tetragonal Fe₈S₄TeSe₃ (I4mm, No. 107) by PET-OMat-S (machine-learned potential) (remark: doubtful: it includes the strain energy of another functional's geometry) -> excess enthalpy over a mechanical mixture of P4mm Fe₂SSe and P4mm Fe₂STe -0.737 meV atom⁻¹